Simulation summary

MACE-MPA-0 (machine-learned potential) gives Sn2CdS3 (Cmmm, no. 65) (Amm2 order) an enthalpy of formation of -0.4 eV/atom.